When Au5Ta [P4/mmm, #123] (uniaxial strain ∥ [100]: +1.5%) is calculated with optB88-vdW, the density of electronic states g(E) within roughly 0.2 eV on either side of the Fermi level is 0.456 states/eV per atom, the strain energy is 1.277 meV per atom and the uniaxial tensile stress (negative in compression) is 1.424 GPa.
We ran optB88-vdW on SnZn6 [R-3m, #166] and found that its density of electronic states g(E) within roughly 0.2 eV on either side of the Fermi level is 0.308 states/eV per atom.
When Ga5AlCu2La2 [Amm2, #38] (uniaxial strain ∥ [001]: -1.2%) is calculated with HISS+SOC, the density of electronic states g(E) within roughly 0.2 eV on either side of the Fermi level is 0.296 states/eV per atom.
We ran WC on RuSi2 [P4/mmm, #123] and found that its density of electronic states g(E) within roughly 0.2 eV on either side of the Fermi level is 0.284 states/eV per atom and its average band velocity magnitude at E_F is 4.381 10⁵ m/s.
When Al3Co4Ge [Pmmm, #47] (under uniaxial strain of -3% in the [001] direction, other dimensions fixed) is calculated with TASK, the density of electronic states g(E) within roughly 0.2 eV on either side of the Fermi level is 0.365 states/eV per atom, the degree of spin polarisation around E_F is 61.33 % and the largest atomic spin magnetic moment is 0.510 μB.
We ran LDA on KRhF6 [R-3] (+1% biaxial strain in the (10-10) plane) and found that its density of electronic states g(E) within roughly 0.2 eV on either side of the Fermi level is 0.787 states/eV per atom, its degree of spin polarisation around E_F is -99.49 % and its largest atomic spin magnetic moment is 1.103 μB.
When Ti5Al2C3 [R-3m] (+2% biaxial strain in the (11-20) plane, other dimensions held) is calculated with HSE12, the density of electronic states g(E) within roughly 0.2 eV on either side of the Fermi level is 0.214 states/eV per atom.
When AlHf5 [P-62m, #189] (using the Ti5Al cell parameters) is calculated with LDA, the density of electronic states g(E) within roughly 0.2 eV on either side of the Fermi level is 0.593 states/eV per atom.
We ran r²SCAN on SnNiRu2Si2 [P4/mmm, #123] and found that its density of electronic states g(E) within roughly 0.2 eV on either side of the Fermi level is 0.365 states/eV per atom, its modulus of rigidity (Hill average) is 59.38 GPa, its E_VRH is 162.1 GPa, its elastic modulus C11 is 353.9 GPa, its elastic modulus C12 is 130.6 GPa and its elastic modulus C13 is 134.9 GPa.
When Co7Mo [Pmmm, #47] (using the FeCo7 cell parameters) is calculated with r²SCAN, the density of electronic states g(E) within roughly 0.2 eV on either side of the Fermi level is 0.822 states/eV per atom, the degree of spin polarisation around E_F is -40.12 % and the largest atomic spin magnetic moment is 1.922 μB.
We ran SCAN+rVV10 on NiTmGe [P63/mmc, #194] (using the TmAuGe cell parameters) and found that its density of electronic states g(E) within roughly 0.2 eV on either side of the Fermi level is 1.759 states/eV per atom, its degree of spin polarisation around E_F is -64.77 % and its largest atomic spin magnetic moment is 1.715 μB.
We ran rev-vdW-DF2 on TiHf2Te6 [C2/m, #12] (-1% isotropic strain within the (100) plane) and found that its density of electronic states g(E) within roughly 0.2 eV on either side of the Fermi level is 0.355 states/eV per atom, its strain energy is 0.960 meV per atom and its average of the two in-plane principal stresses (tension taken as positive) is -0.507 GPa.
When PdCu2Li2 [R-3m] is calculated with LDA, the density of electronic states g(E) within roughly 0.2 eV on either side of the Fermi level is 0.259 states/eV per atom.
We ran WC on AgPd4Mo [Pmmm, #47] (+1.2% isotropic strain within the (010) plane) and found that its density of electronic states g(E) within roughly 0.2 eV on either side of the Fermi level is 0.600 states/eV per atom.
When PbSn4 [P-3m1, #164] (using the In4Pb cell parameters) is calculated with PBEsol, the density of electronic states g(E) within roughly 0.2 eV on either side of the Fermi level is 0.518 states/eV per atom.
When TiSiC2 [Pmm2, #25] (using the PbSiC2 cell parameters) is calculated with LDA, the density of electronic states g(E) within roughly 0.2 eV on either side of the Fermi level is 0.692 states/eV per atom.
When palladium monotelluride [Fm-3m, #225] is calculated with LDA, the density of electronic states g(E) within roughly 0.2 eV on either side of the Fermi level is 0.636 states/eV per atom and the average band velocity magnitude at E_F is 9.286 10⁵ m/s.
We ran PBEsol on gamma-titanium aluminide [P4/mmm, #123] (uniaxial strain ∥ [110]: +2.25%) and found that its density of electronic states g(E) within roughly 0.2 eV on either side of the Fermi level is 0.932 states/eV per atom, its average band velocity magnitude at E_F is 3.590 10⁵ m/s, its strain energy is 2.933 meV per atom and its uniaxial tensile stress (negative in compression) is 2.844 GPa.
We ran HSE06 on Sr2Os4GeP3 [Amm2] (at 12 GPa) and found that its density of electronic states g(E) within roughly 0.2 eV on either side of the Fermi level is 0.244 states/eV per atom.
When Sc2Pd4ZnIn [R-3m] (+1.5% biaxial strain in the (11-20) plane, other dimensions held) is calculated with r²SCAN, the density of electronic states g(E) within roughly 0.2 eV on either side of the Fermi level is 0.516 states/eV per atom, the strain energy is 6.500 meV per atom and the average of the two in-plane principal stresses (tension taken as positive) is 4.103 GPa.
We ran PBEsol on CuPt2Co3 [C2/m, #12] (-0.75% isotropic strain within the (001) plane) and found that its density of electronic states g(E) within roughly 0.2 eV on either side of the Fermi level is 0.838 states/eV per atom, its degree of spin polarisation around E_F is -60.01 %, its largest atomic spin magnetic moment is 1.790 μB, its strain energy is 1.715 meV per atom and its average of the two in-plane principal stresses (tension taken as positive) is -2.828 GPa.
When Ru3IrZr2 [R-3m, #166] (using the Zr2IrCo3 cell parameters) is calculated with N12, the density of electronic states g(E) within roughly 0.2 eV on either side of the Fermi level is 0.970 states/eV per atom.
We ran PBEsol on PdPt5Ta4 [P4/mmm, #123] (uniaxial strain ∥ [100]: +1.5%) and found that its density of electronic states g(E) within roughly 0.2 eV on either side of the Fermi level is 0.661 states/eV per atom and its uniaxial tensile stress (negative in compression) is 4.649 GPa.
When Al6Ag2CoRu [P3m1, #156] (-1.2% isotropic strain within the (10-10) plane) is calculated with HSE06, the density of electronic states g(E) within roughly 0.2 eV on either side of the Fermi level is 0.274 states/eV per atom, the strain energy is 3.633 meV per atom and the average of the two in-plane principal stresses (tension taken as positive) is -3.061 GPa.
We ran r2SCAN-L on ZnFeTa4 [P4/mmm, #123] and found that its density of electronic states g(E) within roughly 0.2 eV on either side of the Fermi level is 0.924 states/eV per atom.
When Sc3As2S [P-3m1, #164] is calculated with PBEsol, the density of electronic states g(E) within roughly 0.2 eV on either side of the Fermi level is 0.298 states/eV per atom, the modulus of rigidity (Hill average) is 63.24 GPa, the E_VRH is 155.6 GPa, the elastic modulus C11 is 174.3 GPa, the elastic modulus C12 is 48.50 GPa and the elastic modulus C13 is 65.14 GPa.
We ran TM on OsRuFe2P4 [Pm] and found that its density of electronic states g(E) within roughly 0.2 eV on either side of the Fermi level is 0.362 states/eV per atom, its degree of spin polarisation around E_F is -49.92 % and its largest atomic spin magnetic moment is 0.302 μB.
We ran SCAN on Sc3CuPt [P2/m] and found that its density of electronic states g(E) within roughly 0.2 eV on either side of the Fermi level is 0.776 states/eV per atom.
When dipotassium disulfide [P63/mmc, #194] (initially NiAs-type) is calculated with rSCAN, the density of electronic states g(E) within roughly 0.2 eV on either side of the Fermi level is 1.164 states/eV per atom and the average band velocity magnitude at E_F is 2.718 10⁵ m/s.
When TiYGe [I4/mmm, #139] is calculated with SCAN, the density of electronic states g(E) within roughly 0.2 eV on either side of the Fermi level is 0.461 states/eV per atom, the degree of spin polarisation around E_F is 47.05 % and the largest atomic spin magnetic moment is 1.108 μB.
We ran PBEsol on RbCuCrTe2 [I-4m2] and found that its density of electronic states g(E) within roughly 0.2 eV on either side of the Fermi level is 0.413 states/eV per atom, its degree of spin polarisation around E_F is 100 % and its largest atomic spin magnetic moment is 3.508 μB.
We ran rev-vdW-DF2 on NiGeO2 [P4/nmm, #129] and found that its density of electronic states g(E) within roughly 0.2 eV on either side of the Fermi level is 0.193 states/eV per atom.